Compound	Space group	Case	Theory	Remark	Magnetization M [μB per atom]	lab value
MnCuGa2	P4/mmm	-	MS-B86bl	-	0.7	-
monoclinic Pt2NiAgCo8 intermetallic	P2/m	-2% uniaxial strain along [010]	HSE06 hybrid DFT	-	1.5	-
trigonal Co2Pb3 intermetallic	P-3m1	-	WC	-	0.3	-
monoclinic Ti2Si2O7	C2/m	-	MS-B86bl	-	0.2	-
tetragonal NdZnIn3 intermetallic	I4mm	-	PBEsol+U	-	0.6	-
PbCuPt2O6	Cmmm	-	DFT (PBEsol)	-	0.0	-
TaNbVO6	Cm	spins parallel	DFT (PBEsol)	-	0.3	-
monoclinic HfVS3Se	Pm	-	DFT-LDA	-	0.2	-
FePtPdCu	F-43m	-	HSE12s	-	1.1	-
B2 RhMn	-	-	WC	-	2.0	-
CrNbO3	R-3c	-	r2SCAN meta-GGA	-	1.0	-
hexagonal Fe6BSi2	P-62m	-1.5% biaxial strain in the (0001) plane	DFT (PBEsol)	-	1.3	-
bcc iron	-	+3% biaxial strain in the (110) plane, other dimensions held	r2SCAN meta-GGA	-	2.7	unstrained Fe (bcc, Im-3m): saturation moment per atom 2.2 μB (0 K)
CoPt2Cu2Al	Fmm2	at 6 GPa	DFT (PBEsol)	-	0.2	-
Rh4Co5Ni	P-6m2	-	DFT-LDA	-	0.5	-
orthorhombic FeSnPb intermetallic	Ima2	-	DFT (PBEsol)	-	0.6	-
NdTe3	Cmcm	-	r2SCAN+D3(BJ)	-	0.8	-
ReCo3	P63/mmc	-	optB88-vdW	-	0.1	-
V3MnGa2C2	P-3m1	P-3m1 order with 0% unlike pairs	DFT (PBEsol)	-	0.3	-
hexagonal gadolinia	-	+3.6% shear strain between [11-20] and [1-100]	PBEsol+SOC	-	2.8	-
Mo2V2STe7	P3m1	+1% uniaxial strain along [0001], other dimensions held	HSE06+D3(BJ)	-	0.2	-
rhombohedral Co2In2Cu intermetallic	R3m	on the lattice of Co2Ag2Cu	DFT (PBEsol)	-	0.5	-
rhombohedral zirconium niobium chromium nitride (ZrNb3CrN5)	R3m	-	DFT (PBEsol)	-	0.2	-
monoclinic manganese cadmium bismuth sulfide (MnCd2Bi3S6)	C2/m	on the lattice of MnCo2Bi3S6	DFT-LDA	-	0.2	-
half-Heusler NiMnSb	F-43m	-	DFT (PBEsol)	-	1.3	saturation moment per atom 1.4 μB (ground state)
SnTiMoSe6	P3m1	on the lattice of SnZrMoSe6	rVV10	doubtful	0.0	-
Mn2CuIn3	P4/mmm	-	DFT (PBEsol)	-	1.0	-
tetragonal CoNi2Ga intermetallic	P4/mmm	-	LDA (VWN)	-	0.5	-
tetragonal manganese iron telluride (MnFe3Te4)	P-42m	-	r2SCAN meta-GGA	-	0.1	-
tetragonal calcium tungsten manganese phosphide (CaWMnP2)	I-4m2	+1% uniaxial strain along [100]	DFT (PBEsol)	-	0.5	-
V2Pt2Se5Te3	P3m1	-	rVV10+SOC	-	0.2	-
monoclinic potassium lithium manganese oxide (KLiMnO2)	C2/m	spins alternating (010) planes	HISS	-	0.0	-